DFT results

We ran HSE06 on LiAu$_2$Cl$_3$ (C222$_1$) and found that its total magnetic moment per atom is 0.00 Bohr magnetons per atom.
We ran r2SCAN+D3 on RbSbAsF$_7$ (P$\bar{1}$) and found that its calculated bandgap energy is 4.76 eV.
When USn3 (Pm-3m) is calculated with r2SCAN, the largest atom-resolved magnetic moment is 2.49 μB, the volume magnetization μ$_{0M}$ is 0.00 T, the absolute value of the spin polarization at E$_F$ is 0.0 % and the FM stabilisation energy against the most favourable competing order is -109 meV per magnetic atom.
We ran r2SCAN+rVV10 on FeSc$_4$I$_4$ (Ibam) and found that its enthalpy of formation is -0.96 eV atom⁻¹.
We ran r2SCAN on LiI (P6$_3$/mmc) and found that its total magnetic moment per atom is 0.00 Bohr magnetons per atom.
We ran r2SCAN on LuYAu (Pnma) and found that its average volume per atom is 25.3 Å³ per atom.
We ran PBE on CsTl$_2$MnS$_4$ (Amm2) and found that its largest atom-resolved magnetic moment is 1.75 μB, its volume magnetization μ$_{0M}$ is 0.09 T, its absolute value of the spin polarization at E$_F$ is 100 % and its FM stabilisation energy against the most favourable competing order is 44.4 meV per magnetic atom.
We ran r2SCAN+U on MgV$_5$O$_6$ (R$\bar{3}$m) and found that its largest atom-resolved magnetic moment is 2.15 μB, its volume magnetization μ$_{0M}$ is 0.00 T and its FM stabilisation energy against the most favourable competing order is -449 meV per magnetic atom.
We ran r2SCAN on V$_2$Os$_3$Si (P$\bar{3}$m1) and found that its ρ$_{calc}$ is 14.68 g/cc, its signed distance to the hull of all other phases (positive above) is 12 meV per atom, its cohesive energy per atom is 6.78 eV atom⁻¹ and its density of states at the Fermi level is 0.58 per eV per atom.
When KAuBr2 (P21/c) is calculated with r2SCAN+rVV10, the total magnetic moment per atom is 0.00 Bohr magnetons per atom.
When Ba$_4$Mn$_2$TiSiO$_{12}$ (R$\bar{3}$m) is calculated with r2SCAN, the total magnetic moment per atom is 0.00 Bohr magnetons per atom.
We ran r2SCAN on Ra$_3$Dy$_4$O$_9$ (R32) and found that its average volume per atom is 17.5 Å³ per atom.